{"formula": "bare cubic TaN(100), distorted", "case": "surface Ta atom (bonded to 5 N, and to O of the adsorbate; 0.4 Å below the adsorbate-free surface's top heavy atom) beside reacted SiMe3(OMe) (split into C3H9Si (on N) and CH3O (on Ta)), coverage 0.65 per nm²", "xc": "PBEsol ΔSCF on r²SCAN+rVV10 geometries", "remark": "its lab check passed, but had no case like this; the thin slab distorts; the surface is metastable, as it has a lower form; the slab is probably too thin, so it may be 0.4 eV off; its calibration, in a metal, may not carry over; other products may be lower", "Ta 4f7/2 binding energy (referenced to the Fermi level, calibrated to one measured line) [eV]": 24.00}
{"formula": "wurtzite aluminium nitride", "sg": "P63mc", "case": "complex of Al-site Ti and Al-site Zn (Ti(Al)–Zn(Al)), charge +1, spin 1/2, about Cs symmetry, nucleus: N with 3 Al at 1.85 to 1.88 Å and 1 Zn at 1.95 Å, 3.29 Å from the atom with the most spin, mean of 2 alike", "xc": "r²SCAN on HSE06 geometries", "remark": "in a test radical the isotropic part was over 25% off the all-electron value", "isotropic part of the nitrogen-14 hyperfine tensor [MHz]": 4.41, "¹⁴N dipolar HFCC A_dip (A∥ = A_iso + 2A_dip) [MHz]": 4.01}